Computed values

BiCl₂(H₂O)₆+ = BiCl₂(OH)(H₂O)₂ + 3 H₂O + H+ (aqueous) / ωB97M-V/SMD//B3LYP-D4 with no outer waters and a literature proton hydration energy (remark: this method missed its lab check; the method's mean absolute error on like measurements is 4.1 log units) / pK_a at 25 °C -3.3 / standard Gibbs free energy of reaction at 25 °C -19.0 kJ/mol
β-trisilicon tetranitride [P6₃/m], Fe_Si center, net spin 5 μB at charge -1 and 4 μB at charge -2 / r2SCAN + one-dimensional multiphonon theory with HSE06 coupling (remark: other routes probably dominate; such values missed their lab check badly, and real capture can be far faster) / direct MPE electron capture cross section at room temperature (initial charge -1) 3.8e-21 cm²
carbon-doped oxide (SiCOH) with one CH3 for every three Si (amorphous Si₃₀C₁₀O₅₅H₃₀ model), reaction Si-O + H2O → Si-OH + H-O of one molecule with one Si-O bond, at one 1.6 Å bond picked as typical, with the attacked Si bonded to 4 O, and the leaving O to 2 Si at an angle of 164° to the bond / PBE0-D3(BJ) on r2SCAN+rVV10 geometries (remark: the glass is a bond-switching model) / calculated band gap Eg at Γ of the pristine host (no molecule present) 8.00 eV / calculated zone-center band gap of the supercell with the intact molecule next to the reaction site 7.90 eV / calculated Γ-point band gap of the product supercell 7.83 eV
Et2O adsorbed on hydroxylated α-Al2O3(0001), with 15.3 bridging OH per nm², coverage 0.73 per nm², intact / RPBE-D3//r2SCAN+rVV10 (remark: not checked against measurements) / adsorption energy (negative if bound) -0.69 eV